Calculated properties

rutile TiO2, (111) epi film at 50% of full lattice-matching strain to WO2, sp. gr. C2/c, ideal rutile coordinates with a ≤ b by PBEsol (remark: the same calculation in r2SCAN+rVV10 missed its lab check; r2SCAN+rVV10 missed a lab check of how strain shifts anatase's soft mode; undoped rutile TiO2 comes out much too soft) => soft-mode frequency ωs in the a direction 106 cm⁻¹, b-axis soft-mode frequency 106 cm⁻¹, soft TO mode frequency for E ∥ c 59 cm⁻¹, relative contribution of the soft mode to the lattice dielectric constant along a 0.21, fractional soft-mode contribution to ε_ion along b 0.21, ratio of the soft-mode dielectric strength to the ionic permittivity along c 0.14
8-formula-unit anatase TiO2 cell containing 2 Al_Ti and 2 Cl_O, lowest-energy arrangement identified, zero stress, space group P-1, ideal anatase cell setting with a ≤ b by PBEsol (remark: the same calculation in r2SCAN+rVV10 missed its lab check) => soft-mode frequency ωs in the a direction 234 cm⁻¹, b-axis soft-mode frequency 268 cm⁻¹, soft TO mode frequency for E ∥ c 324 cm⁻¹, relative contribution of the soft mode to the lattice dielectric constant along a 0.12, fractional soft-mode contribution to ε_ion along b 0.41, ratio of the soft-mode dielectric strength to the ionic permittivity along c 0.11
perovskite CaTiO3 with 1 Mg for Ti and 2 La for Ca in 8 formula units, lowest arrangement found, stress-free, space group P1, pseudocubic axes a ≤ b ≤ c by r2SCAN+rVV10 (remark: this method missed its lab check; the perovskite cell's tilts and polarity may come from its cation order; functionals disagree on how polar it is; the cell is polar, so this may be a frozen ferroelectric's response) => soft-mode frequency ωs in the a direction 83 cm⁻¹, b-axis soft-mode frequency 135 cm⁻¹, soft TO mode frequency for E ∥ c 89 cm⁻¹, relative contribution of the soft mode to the lattice dielectric constant along a 0.36, fractional soft-mode contribution to ε_ion along b 0.27, ratio of the soft-mode dielectric strength to the ionic permittivity along c 0.18
TiO2 (anatase, 8 f.u.) with Ti partially replaced by 1 Ba and 2 Ta, most stable of the configurations tested, unstressed, P2 space group, axes in the ideal anatase setting with a ≤ b by LDA (remark: the same calculation in r2SCAN+rVV10 missed its lab check) => soft-mode frequency ωs in the a direction 250 cm⁻¹, b-axis soft-mode frequency 250 cm⁻¹, soft TO mode frequency for E ∥ c 264 cm⁻¹, relative contribution of the soft mode to the lattice dielectric constant along a 0.12, fractional soft-mode contribution to ε_ion along b 0.12, ratio of the soft-mode dielectric strength to the ionic permittivity along c 0.35
rutile TiO2 with 2 La_Ti and 1 V_O per 8-f.u. cell, most stable arrangement found, (110)-oriented film, +2% in-plane biaxial strain, P1 symmetry, axes of the ideal rutile cell, a ≤ b by r2SCAN+rVV10 (remark: this method missed its lab check; the rutile cell is partly reconstructed; for one orientation of the dopants; r2SCAN+rVV10 missed a lab check of how strain shifts anatase's soft mode; undoped rutile TiO2 comes out much too soft) => soft-mode frequency ωs in the a direction 190 cm⁻¹, b-axis soft-mode frequency 148 cm⁻¹, soft TO mode frequency for E ∥ c 200 cm⁻¹, relative contribution of the soft mode to the lattice dielectric constant along a 0.12, fractional soft-mode contribution to ε_ion along b 0.11, ratio of the soft-mode dielectric strength to the ionic permittivity along c 0.17
NaCl-type SrO–BaO superlattice with (111) orientation, alternating 2 and 1 cation layers, zero stress, space group P-3m1, pseudocubic axes with a ≤ b ≤ c by r2SCAN+rVV10 (remark: this method missed its lab check) => soft-mode frequency ωs in the a direction 184 cm⁻¹, b-axis soft-mode frequency 184 cm⁻¹, soft TO mode frequency for E ∥ c 184 cm⁻¹, relative contribution of the soft mode to the lattice dielectric constant along a 0.60, fractional soft-mode contribution to ε_ion along b 0.60, ratio of the soft-mode dielectric strength to the ionic permittivity along c 0.60
rutile TiO2 with 2 Al_Ti and 1 V_O per 16-f.u. cell, lowest arrangement found, (110) film at -1% biaxial strain, space group Fmm2, the ideal rutile cell's axes a ≤ b by r2SCAN+rVV10 (remark: this method missed its lab check; the rutile cell can't hold a distortion that may lower it; functionals disagree on how polar it is; for one orientation of the dopants; the cell is polar, so this may be a frozen ferroelectric's response; r2SCAN+rVV10 missed a lab check of how strain shifts anatase's soft mode; undoped rutile TiO2 comes out much too soft) => soft-mode frequency ωs in the a direction 83 cm⁻¹, b-axis soft-mode frequency 83 cm⁻¹, soft TO mode frequency for E ∥ c 71 cm⁻¹, relative contribution of the soft mode to the lattice dielectric constant along a 0.47, fractional soft-mode contribution to ε_ion along b 0.47, ratio of the soft-mode dielectric strength to the ionic permittivity along c 0.50
Be-substituted rocksalt MgO (4 Be_Mg per 16-f.u. cell), epitaxial (001) film, in-plane biaxial strain of -1%, single quasirandom supercell with P1 symmetry, a ≤ b in pseudocubic notation by PBEsol (remark: the same calculation in r2SCAN+rVV10 missed its lab check; r2SCAN+rVV10 missed a lab check of how strain shifts anatase's soft mode) => soft-mode frequency ωs in the a direction 381 cm⁻¹, b-axis soft-mode frequency 388 cm⁻¹, soft TO mode frequency for E ∥ c 390 cm⁻¹, relative contribution of the soft mode to the lattice dielectric constant along a 0.10, fractional soft-mode contribution to ε_ion along b 0.10, ratio of the soft-mode dielectric strength to the ionic permittivity along c 0.07
a (001) superlattice of rock-salt MgO and CaO, 3 and 1 cation planes in turn, stress-free, space group P4/mmm, pseudocubic axes a ≤ b by PBEsol (remark: the same calculation in r2SCAN+rVV10 missed its lab check) => soft-mode frequency ωs in the a direction 243 cm⁻¹, b-axis soft-mode frequency 243 cm⁻¹, soft TO mode frequency for E ∥ c 194 cm⁻¹, relative contribution of the soft mode to the lattice dielectric constant along a 0.87, fractional soft-mode contribution to ε_ion along b 0.87, ratio of the soft-mode dielectric strength to the ionic permittivity along c 0.60
perovskite BaTiO3, (111) film at 0% biaxial strain, space group Cm, pseudocubic axes a ≤ b ≤ c by r2SCAN+rVV10 (remark: this method missed its lab check; functionals give different space groups; the cell is polar, so this may be a frozen ferroelectric's response; r2SCAN+rVV10 missed a lab check of how strain shifts anatase's soft mode) => soft-mode frequency ωs in the a direction 176 cm⁻¹, b-axis soft-mode frequency 176 cm⁻¹, soft TO mode frequency for E ∥ c 176 cm⁻¹, relative contribution of the soft mode to the lattice dielectric constant along a 0.22, fractional soft-mode contribution to ε_ion along b 0.12, ratio of the soft-mode dielectric strength to the ionic permittivity along c 0.18
(Y, Li) co-doped anatase TiO2 (1 Y_Ti + 1 Li_i in 8 f.u.), minimum-energy configuration among those tried, stress σ = 0, SG Cm, ideal anatase axes a ≤ b by LDA (remark: the same calculation in r2SCAN+rVV10 missed its lab check; functionals give different space groups; the cell is polar, so this may be a frozen ferroelectric's response) => soft-mode frequency ωs in the a direction 199 cm⁻¹, b-axis soft-mode frequency 37 cm⁻¹, soft TO mode frequency for E ∥ c 279 cm⁻¹, relative contribution of the soft mode to the lattice dielectric constant along a 0.12, fractional soft-mode contribution to ε_ion along b 0.52, ratio of the soft-mode dielectric strength to the ionic permittivity along c 0.14
(110)-oriented SrTiO3/BaTiO3 perovskite superlattice, 3 and 1 cation planes in turn, stress-free, space group Pm, pseudocubic axes a ≤ b by r2SCAN+rVV10 (remark: this method missed its lab check; functionals disagree on how polar it is; the cell is polar, so this may be a frozen ferroelectric's response; omits the quantum motion that keeps real SrTiO3 non-polar) => soft-mode frequency ωs in the a direction 98 cm⁻¹, b-axis soft-mode frequency 98 cm⁻¹, soft TO mode frequency for E ∥ c 73 cm⁻¹, relative contribution of the soft mode to the lattice dielectric constant along a 0.12, fractional soft-mode contribution to ε_ion along b 0.12, ratio of the soft-mode dielectric strength to the ionic permittivity along c 0.86
(111)-oriented SrTiO3/SrSnO3 perovskite superlattice, 2 and 2 cation planes in turn, stress-free, space group Pc, pseudocubic axes a ≤ b ≤ c by r2SCAN+rVV10 (remark: this method missed its lab check; omits the quantum motion that keeps real SrTiO3 non-polar) => soft-mode frequency ωs in the a direction 112 cm⁻¹, b-axis soft-mode frequency 92 cm⁻¹, soft TO mode frequency for E ∥ c 92 cm⁻¹, relative contribution of the soft mode to the lattice dielectric constant along a 0.10, fractional soft-mode contribution to ε_ion along b 0.14, ratio of the soft-mode dielectric strength to the ionic permittivity along c 0.14
rutile TiO2 with 1 Al for Ti and 1 P for Ti in 16 formula units, lowest arrangement found, stress-free, space group P1, the ideal rutile cell's axes a ≤ b by LDA (remark: the same calculation in r2SCAN+rVV10 missed its lab check; the rutile cell can't hold a distortion that may lower it; the cell is polar, so this may be a frozen ferroelectric's response; undoped rutile TiO2 comes out much too soft) => soft-mode frequency ωs in the a direction 79 cm⁻¹, b-axis soft-mode frequency 91 cm⁻¹, soft TO mode frequency for E ∥ c 79 cm⁻¹, relative contribution of the soft mode to the lattice dielectric constant along a 0.23, fractional soft-mode contribution to ε_ion along b 0.16, ratio of the soft-mode dielectric strength to the ionic permittivity along c 0.23
rutile TiO2, (100) film at -1% biaxial strain, space group Pnnm, the ideal rutile cell's axes by PBEsol (remark: the same calculation in r2SCAN+rVV10 missed its lab check; its symmetry isn't settled; r2SCAN+rVV10 missed a lab check of how strain shifts anatase's soft mode; undoped rutile TiO2 comes out much too soft) => soft-mode frequency ωs in the a direction 93 cm⁻¹, b-axis soft-mode frequency 113 cm⁻¹, soft TO mode frequency for E ∥ c 99 cm⁻¹, relative contribution of the soft mode to the lattice dielectric constant along a 0.99, fractional soft-mode contribution to ε_ion along b 0.98, ratio of the soft-mode dielectric strength to the ionic permittivity along c 1
rutile TiO2, (110) film strained 25% of the way to the lattice of RhO2, space group Cmmm, the ideal rutile cell's axes a ≤ b by LDA (remark: the same calculation in r2SCAN+rVV10 missed its lab check; r2SCAN+rVV10 missed a lab check of how strain shifts anatase's soft mode; undoped rutile TiO2 comes out much too soft) => soft-mode frequency ωs in the a direction 111 cm⁻¹, b-axis soft-mode frequency 111 cm⁻¹, soft TO mode frequency for E ∥ c 77 cm⁻¹, relative contribution of the soft mode to the lattice dielectric constant along a 0.57, fractional soft-mode contribution to ε_ion along b 0.57, ratio of the soft-mode dielectric strength to the ionic permittivity along c 0.24